DFT results

crystal, system, method, remark, result
amorphous In-Ga oxide (In:Ga = 3:1), "O atom (of a hydroxyl; neighbours Ga at 1.90 Å (which has 3 O), In at 2.09 Å (6 O); H at 0.972 Å; 0.97 Å from the defect) at interstitial H (charge -1; as a hydroxyl; nearest metals Ga at 2.5 Å, In at 2.6 Å, In at 2.9 Å, Ga at 3.0 Å and In at 3.1 Å)", r2SCAN meta-GGA, "not checked against measurements; a learned potential made the glass; metals trap two of the electrons, and in HSE06 such forms are almost never as stable as charge +1; without the cell's charged background, about 0.2 eV higher per unit of positive charge; with the core hole its sign may differ", initial-state O 1s binding-energy shift (relative to its element's mean in the defect-free film) 0.74 eV; initial-state O 1s binding-energy shift (relative to the same atom without the defect) 0.93 eV
low-density a-InGaZnO4 (ρ = 4.75 g/cm³), "O atom (bonded to 3 In and 1 Ga; 2.74 Å from the defect) at an O vacancy holding two H (charge +2; as one H on metal and a hydroxyl; the missing O was bonded to 2 In, 1 Ga and 1 Zn; nearest metals Ga at 1.9 Å, In at 2.2 Å, In at 2.6 Å, Zn at 2.6 Å and Zn at 3.5 Å)", r2SCAN meta-GGA, "not checked against measurements; a learned potential made the glass; without the cell's charged background, about 0.2 eV higher per unit of positive charge; with the core hole its sign may differ", initial-state O 1s binding-energy shift (relative to its element's mean in the defect-free film) 1.44 eV; initial-state O 1s binding-energy shift (relative to the same atom without the defect) 0.85 eV
amorphous 3:2:1 indium-gallium-zinc oxide, "O atom (bonded to 2 In, 1 Ga and 1 Zn; 2.70 Å from the defect) at an O vacancy holding two H (charge +2; as one H on metal and a hydroxyl; the missing O was bonded to 2 In and 1 Zn; nearest metals In at 1.9 Å, Zn at 2.3 Å, In at 2.6 Å, Ga at 2.9 Å and Ga at 3.3 Å)", r2SCAN meta-GGA, "not checked against measurements; a learned potential made the glass; without the cell's charged background, about 0.2 eV higher per unit of positive charge; with the core hole its sign may differ", initial-state O 1s binding-energy shift (relative to its element's mean in the defect-free film) -0.01 eV; initial-state O 1s binding-energy shift (relative to the same atom without the defect) 0.38 eV
amorphous In2O3 (a-In2O3), "O atom (bonded to 4 In; 3.12 Å from the defect) at interstitial H (charge -1; as H on metal; nearest metals In at 1.8 Å, In at 2.0 Å, In at 2.5 Å, In at 3.3 Å and In at 3.7 Å)", r2SCAN meta-GGA, "not checked against measurements; a learned potential made the glass; usually not the lowest form at this charge; without the cell's charged background, about 0.2 eV higher per unit of positive charge; with the core hole its sign may differ", initial-state O 1s binding-energy shift (relative to its element's mean in the defect-free film) 0.63 eV; initial-state O 1s binding-energy shift (relative to the same atom without the defect) -0.08 eV
amorphous 1:1:2 indium-gallium-zinc oxide, "O atom (bonded to 2 Ga and 1 Zn; 3.11 Å from the defect) at an O vacancy (charge 0; the missing O was bonded to 2 Ga and 1 Zn; nearest metals Ga at 1.5 Å, Ga at 1.8 Å, Ga at 3.2 Å, Zn at 3.3 Å and Zn at 3.4 Å)", r2SCAN meta-GGA, not checked against measurements; a learned potential made the glass; includes a lasting rearrangement of the glass; with the core hole its sign may differ, initial-state O 1s binding-energy shift (relative to its element's mean in the defect-free film) 0.07 eV; initial-state O 1s binding-energy shift (relative to the same atom without the defect) -0.24 eV
amorphous 4:1:1 indium-gallium-zinc oxide, "O atom (bonded to 3 In and 1 Zn; 3.30 Å from the defect) at an O vacancy holding one H (charge +1; as H on metal; the missing O was bonded to 2 In and 2 Ga; nearest metals Ga at 1.8 Å, Ga at 2.0 Å, In at 2.3 Å, In at 2.4 Å and Ga at 3.4 Å)", r2SCAN meta-GGA, "not checked against measurements; a learned potential made the glass; without the cell's charged background, about 0.2 eV higher per unit of positive charge; with the core hole its sign may differ", initial-state O 1s binding-energy shift (relative to its element's mean in the defect-free film) 0.84 eV; initial-state O 1s binding-energy shift (relative to the same atom without the defect) 0.17 eV
amorphous In-Ga-Zn oxide (In:Ga:Zn = 1:3:6), "O atom (neighbours Zn at 1.86 Å (which has 3 O), Ga at 1.90 Å (4 O), Zn at 1.99 Å (4 O), Zn at 2.07 Å (3 O); 2.73 Å from the defect) at an O vacancy holding one H (charge +1; as H on metal; the missing O was bonded to 1 Ga and 2 Zn; nearest metals Ga at 1.8 Å, Zn at 1.9 Å, Zn at 2.3 Å, Zn at 2.6 Å and Ga at 3.3 Å)", r2SCAN meta-GGA, "not checked against measurements; a learned potential made the glass; without the cell's charged background, about 0.2 eV higher per unit of positive charge; with the core hole its sign may differ", initial-state O 1s binding-energy shift (relative to its element's mean in the defect-free film) 0.92 eV; initial-state O 1s binding-energy shift (relative to the same atom without the defect) 0.67 eV
amorphous 3:1:1 indium-gallium-zinc oxide, "O atom (bonded to 1 In and 2 Ga; to 2 In and 2 Ga without the defect; 2.66 Å from the defect) at an O vacancy (charge 0; the missing O was bonded to 3 In and 1 Ga; nearest metals In at 2.1 Å, In at 2.1 Å, Ga at 2.2 Å, In at 2.4 Å and In at 2.6 Å)", r2SCAN meta-GGA, not checked against measurements; a learned potential made the glass; it may ionize in a larger cell; with the core hole its sign may differ, initial-state O 1s binding-energy shift (relative to its element's mean in the defect-free film) 0.61 eV; initial-state O 1s binding-energy shift (relative to the same atom without the defect) 0.50 eV
a-InGaO (In:Ga = 1:5), "O atom (bonded to 3 Ga; 2.52 Å from the defect) at an O vacancy (charge 0; the missing O was bonded to 4 Ga; nearest metals Ga at 1.3 Å, Ga at 1.6 Å, Ga at 2.3 Å, Ga at 2.3 Å and Ga at 3.4 Å)", r2SCAN meta-GGA, not checked against measurements; a learned potential made the glass; with the core hole its sign may differ, initial-state O 1s binding-energy shift (relative to its element's mean in the defect-free film) -0.22 eV; initial-state O 1s binding-energy shift (relative to the same atom without the defect) 0.18 eV
a-GaZnO (Ga:Zn = 1:2), "O atom (bonded to 1 Ga and 2 Zn; to 1 Ga and 3 Zn without the defect; 3.16 Å from the defect) at interstitial H (charge -1; as a hydroxyl; nearest metals Ga at 2.3 Å, Zn at 2.3 Å, Zn at 2.4 Å, Zn at 2.6 Å and Zn at 2.7 Å)", r2SCAN meta-GGA, "not checked against measurements; a learned potential made the glass; metals trap two of the electrons, and in HSE06 such forms are almost never as stable as charge +1; includes a lasting rearrangement of the glass; without the cell's charged background, about 0.2 eV higher per unit of positive charge; with the core hole its sign may differ", initial-state O 1s binding-energy shift (relative to its element's mean in the defect-free film) -0.54 eV; initial-state O 1s binding-energy shift (relative to the same atom without the defect) -0.53 eV
amorphous In-Ga-Zn oxide (In:Ga:Zn = 4:2:3), "O atom (bonded to 2 Ga and 1 Zn; 2.48 Å from the defect) at an O vacancy (charge +2; the missing O was bonded to 2 In and 1 Ga; nearest metals In at 2.3 Å, In at 2.3 Å, Ga at 2.4 Å, Zn at 2.6 Å and Zn at 3.4 Å)", r2SCAN meta-GGA, "not checked against measurements; a learned potential made the glass; without the cell's charged background, about 0.2 eV higher per unit of positive charge; with the core hole its sign may differ", initial-state O 1s binding-energy shift (relative to its element's mean in the defect-free film) 0.23 eV; initial-state O 1s binding-energy shift (relative to the same atom without the defect) 0.38 eV
a-InZnO (In:Zn = 1:1), "O atom (bonded to 1 In and 2 Zn; 3.06 Å from the defect) at an O vacancy holding one H (charge -1; as H on metal; the missing O was bonded to 1 In and 3 Zn; nearest metals Zn at 1.8 Å, Zn at 2.1 Å, In at 2.2 Å, Zn at 2.4 Å and Zn at 3.3 Å)", r2SCAN meta-GGA, "not checked against measurements; a learned potential made the glass; it may ionize in a larger cell; metals trap two of the electrons, and in HSE06 such forms are almost never as stable as charge +1; without the cell's charged background, about 0.2 eV higher per unit of positive charge; with the core hole its sign may differ", initial-state O 1s binding-energy shift (relative to its element's mean in the defect-free film) -0.07 eV; initial-state O 1s binding-energy shift (relative to the same atom without the defect) 0.11 eV
amorphous 1:3:2 indium-gallium-zinc oxide, "O atom (bonded to 2 In and 1 Ga; 3.00 Å from the defect) at an O vacancy holding two H (charge +2; as one H on metal and a hydroxyl; the missing O was bonded to 2 In and 1 Ga; nearest metals Ga at 1.9 Å, In at 2.1 Å, In at 2.2 Å, Ga at 3.2 Å and Ga at 3.2 Å)", r2SCAN meta-GGA, "not checked against measurements; a learned potential made the glass; without the cell's charged background, about 0.2 eV higher per unit of positive charge; with the core hole its sign may differ", initial-state O 1s binding-energy shift (relative to its element's mean in the defect-free film) 0.19 eV; initial-state O 1s binding-energy shift (relative to the same atom without the defect) 0.17 eV
amorphous 2:1:1 indium-gallium-zinc oxide, "O atom (neighbours Zn at 1.96 Å (which has 4 O), In at 2.10 Å (6 O), In at 2.12 Å (5 O), In at 2.30 Å (6 O)), defect-free, quenched sample 4", r2SCAN meta-GGA, not checked against measurements; a learned potential made the glass, initial-state O 1s binding-energy shift (relative to its element's mean in the defect-free film) -0.26 eV
a-GaZnO (Ga:Zn = 1:1), "O atom (bonded to 2 Ga and 2 Zn; to 2 Ga and 1 Zn without the defect; 3.89 Å from the defect) at interstitial H (charge -1; as H on metal; nearest metals Ga at 1.6 Å, Ga at 2.2 Å, Ga at 3.0 Å, Zn at 3.1 Å and Zn at 3.3 Å)", r2SCAN meta-GGA, "not checked against measurements; a learned potential made the glass; usually not the lowest form at this charge; without the cell's charged background, about 0.2 eV higher per unit of positive charge; with the core hole its sign may differ", initial-state O 1s binding-energy shift (relative to its element's mean in the defect-free film) 0.21 eV; initial-state O 1s binding-energy shift (relative to the same atom without the defect) -0.34 eV
amorphous 5:1:3 indium-gallium-zinc oxide, "O atom (of a hydroxyl; neighbours Zn at 1.96 Å (which has 4 O), In at 2.10 Å (5 O); H at 0.975 Å; 0.97 Å from the defect) at interstitial H (charge -1; as a hydroxyl; nearest metals Zn at 2.4 Å, Zn at 2.5 Å, In at 2.5 Å, In at 2.9 Å and In at 3.3 Å)", r2SCAN meta-GGA, "not checked against measurements; a learned potential made the glass; it may ionize in a larger cell; metals trap two of the electrons, and in HSE06 such forms are almost never as stable as charge +1; includes a lasting rearrangement of the glass; without the cell's charged background, about 0.2 eV higher per unit of positive charge; with the core hole its sign may differ", initial-state O 1s binding-energy shift (relative to its element's mean in the defect-free film) 1.42 eV; initial-state O 1s binding-energy shift (relative to the same atom without the defect) 1.09 eV
amorphous In-Ga oxide (In:Ga = 1:1), "O atom (bonded to 2 In and 1 Ga; 3.19 Å from the defect) at interstitial H (charge -1; as H on metal; nearest metals Ga at 1.7 Å, In at 2.0 Å, Ga at 3.3 Å, In at 3.3 Å and In at 3.4 Å)", r2SCAN meta-GGA, "not checked against measurements; a learned potential made the glass; usually not the lowest form at this charge; without the cell's charged background, about 0.2 eV higher per unit of positive charge; with the core hole its sign may differ", initial-state O 1s binding-energy shift (relative to its element's mean in the defect-free film) -0.29 eV; initial-state O 1s binding-energy shift (relative to the same atom without the defect) -0.12 eV
amorphous 3:1:2 indium-gallium-zinc oxide, "O atom (bonded to 3 In and 1 Zn; 3.17 Å from the defect) at an O vacancy (charge 0; the missing O was bonded to 3 In; nearest metals In at 1.8 Å, In at 1.8 Å, In at 2.1 Å, Ga at 3.6 Å and Zn at 3.7 Å)", r2SCAN meta-GGA, not checked against measurements; a learned potential made the glass; with the core hole its sign may differ, initial-state O 1s binding-energy shift (relative to its element's mean in the defect-free film) -0.07 eV; initial-state O 1s binding-energy shift (relative to the same atom without the defect) 0.01 eV
amorphous In-Ga-Zn oxide (In:Ga:Zn = 1:2:1), "O atom (bonded to 1 In and 2 Ga; 2.44 Å from the defect) at interstitial H (charge +1; as a hydroxyl; nearest metals Zn at 2.4 Å, Ga at 2.4 Å, In at 2.4 Å, Ga at 2.8 Å and In at 2.8 Å)", r2SCAN meta-GGA, "not checked against measurements; a learned potential made the glass; without the cell's charged background, about 0.2 eV higher per unit of positive charge; with the core hole its sign may differ", initial-state O 1s binding-energy shift (relative to its element's mean in the defect-free film) 0.35 eV; initial-state O 1s binding-energy shift (relative to the same atom without the defect) 0.28 eV
amorphous 1:1:4 indium-gallium-zinc oxide, "O atom (bonded to 1 In, 1 Ga and 2 Zn; 3.99 Å from the defect) at interstitial H (charge -1; as a hydroxyl; nearest metals Ga at 2.5 Å, In at 2.5 Å, In at 2.6 Å, In at 2.7 Å and Zn at 2.8 Å)", r2SCAN meta-GGA, "not checked against measurements; a learned potential made the glass; it may ionize in a larger cell; metals trap two of the electrons, and in HSE06 such forms are almost never as stable as charge +1; includes a lasting rearrangement of the glass; without the cell's charged background, about 0.2 eV higher per unit of positive charge; with the core hole its sign may differ", initial-state O 1s binding-energy shift (relative to its element's mean in the defect-free film) 0.30 eV; initial-state O 1s binding-energy shift (relative to the same atom without the defect) 0.32 eV
amorphous In-Zn oxide (In:Zn = 1:2), "O atom (bonded to 2 In and 2 Zn; 2.71 Å from the defect) at interstitial H (charge -1; as a hydroxyl; nearest metals In at 2.6 Å, Zn at 2.7 Å, In at 2.8 Å, Zn at 2.8 Å and Zn at 2.9 Å)", r2SCAN meta-GGA, "not checked against measurements; a learned potential made the glass; metals trap two of the electrons, and in HSE06 such forms are almost never as stable as charge +1; includes a lasting rearrangement of the glass; without the cell's charged background, about 0.2 eV higher per unit of positive charge; with the core hole its sign may differ", initial-state O 1s binding-energy shift (relative to its element's mean in the defect-free film) 0.28 eV; initial-state O 1s binding-energy shift (relative to the same atom without the defect) -0.06 eV